Computed values

- Ca2TiSnO6 (P4/mmm): DFT (PBE) theoretical density 4.521 g/cm3, mean NN distance 2.113 angstrom, lattice parameter along the a axis 3.985 angstrom, length of lattice vector c 7.928 angstrom, average nearest-neighbor distance at the 12-coordinate Ca site 2.814 angstrom